Compound; Symmetry; System; Theory; Result; experimental value
Al₂Ga₃N₃P₂; R3m, No. 160; -; PBEsol; frequency of the lowest Γ-point optical mode (negative values denote imaginary frequencies) 61.41 cm-1; -
2H-niobium diselenide; -; ε_biax = +4.5% in the (0001) plane, all other strains zero; HISS; computed VBM–CBM gap 0.00 eV; unstrained NbSe2 (2H, P63/mmc): band gap 0 eV (a metal, no gap)